When the reaction Al* + 3 F* + Hacac(g) → Al vacancy + AlF2(acac)(g) + HF(g) at a top Al atom (originally bonded to 3 F and 3 O) on (0001) surface of fluorinated α-Al₂O₃, 10.2 F atoms/nm² (rebuilt surface geometry, in-plane cell area 1.37 nm²) is calculated with r²SCAN+rVV10 (remark: this method missed its lab check on which materials etch; the starting site has a lower form; the surface has many rebuilt forms, and lower ones may exist), the overall reaction energy per atom removed is 3.53 eV.